hybrid DFT (HSE06) run on Er2Sr3O6 (R-3c) (remark: 4f moments left out) finished: magnetization M = 0.00 μ_B/atom
DFT (r2SCAN) run on RuGdCaH6 (F-43m) finished: bulk modulus B0 = 75 GPa